Simulation summary

With PET-MAD-S 1.6+D3(BJ) (machine-learned potential), we obtain for Bi2O7Te2 (No. 12) (uniaxially strained by +2% along [100]) a strain energy of 2.316 meV/atom and a uniaxial normal stress (compression negative) of 2.321 GPa. With r2SCAN, we obtain for Br2GaI (No. 194) (biaxial ε∥ = -1.5%, (11-20) plane) a strain energy of 0.719 meV/atom and an avg. in-plane stress (+ = tension) of -0.177 GPa.